Formula & Case & Theory & Remark & Result \\
\hline
Cl-saturated Si(001)-(2×1) surface & reaction GeCl2(g) + Cl* → GeCl3* (insertion in a surface bond) at a surface Ge atom next to Si, simulation box cross-sectional area: 2.36 nm2 & RPBE//r2SCAN+rVV10 & not checked against measurements & binding energy of the reactant to the surface (negative if bound) 0.15 eV; E(product) − E(separated reactants) 0.65 eV \\
clean Si(001)-(2×1) with rebonded SB steps & reaction Si3H8(g) → SiH(SiH3)2* + H* (dissociative adsorption) at two neighbouring rebonded atoms at a step's foot (bare Si and bare Si), slab model with a 4.73 nm² lateral cell & rev-vdW-DF2//r2SCAN+rVV10 & not checked against measurements; other bonds change too; the steps were kept buckled, though a level form with spins is lower in some methods & E$_{ads}$ of the unreacted molecule (negative = bound) -0.86 eV \\
α-cristobalite SiO2(101) with 4.9 single silanols per nm² & etch step (*O)3Si(CF3) + HCl(g) → (*O)3SiCl + CHF3(g) (HCl replacing CF3), 1.63 nm² cell & r2SCAN+rVV10 & not checked against measurements & adsorption energy ΔE$_{ads}$ of the unreacted species (more negative = more strongly bound) -0.29 eV; relative energy of the separated products (separated reactants = 0) -1.28 eV; E(adsorbed products) − E(separated reactants) -1.64 eV; energy required to desorb the volatile reaction product 0.36 eV \\
OH-terminated α-Al$_{2}$O$_{3}$(0001) with a bridging-OH coverage of 15.3 per nm² & reaction O-H* + SiMe3(NHSiMe3) → O-SiMe3* + SiMe3(NH2) (first ligand exchange), slab model with a 1.37 nm² lateral cell & rev-vdW-DF2//r2SCAN+rVV10 & not checked against measurements & E$_{ads}$ of the unreacted molecule (negative = bound) -0.69 eV; reaction energy after desorption of the gaseous product, relative to the separated reactants -0.19 eV; reaction energy for the lowest-energy site found, between separated reactants and separated products -0.32 eV; reaction energy to the adsorbed product state, referenced to the separated reactants, before desorption -0.86 eV; energy cost of desorbing the gaseous product from the surface 0.67 eV \\